{"formula": "Ruddlesden-Popper Sr5Ti4O13 with 1 Hf for Ti in 2 formula units", "case": "stress-free, space group C2, the ideal Ruddlesden-Popper cell's axes a ≤ b", "xc": "PBEsol on r²SCAN+rVV10 geometries", "remark": "not checked against measurements", "average BEC of Hf along a [e]": 6.42, "mean Hf BEC along b [e]": 6.43, "average Born effective charge of Hf along the c axis [e]": 6.16, "average BEC of O along a [e]": -3.08, "mean O BEC along b [e]": -3.08, "average Born effective charge of O along the c axis [e]": -2.95}
{"formula": "(001) SrTiO3/SrHfO3 perovskite SL", "case": "1 and 3 cation planes in turn, stress-free, space group Pc, pseudocubic axes a ≤ b", "xc": "PBEsol on r²SCAN+rVV10 geometries", "remark": "not checked against measurements", "average BEC of Hf along a [e]": 5.74, "mean Hf BEC along b [e]": 5.74, "average Born effective charge of Hf along the c axis [e]": 6.03, "average BEC of O along a [e]": -2.74, "mean O BEC along b [e]": -2.74, "average Born effective charge of O along the c axis [e]": -2.81}